| Compound | Case | Method | Remark | K_VRH [GPa] | Hill average of the shear modulus, μ_H [GPa] |
|---|---|---|---|---|---|
| aluminum- and scandium-doped Pca2_1 Hf0.5Zr0.5O2 with the two dopants on 6.25% and 6.25% of the cation sites respectively and 3.12% of the O sites vacant for charge compensation | fully relaxed, single Hf14Zr14Al2Sc2O62 SQS | DFT-LDA | not checked against measurements; a more distorted form of the stress-free polar phase is lower; uncertain, as one strain is very soft | 216 | 93 |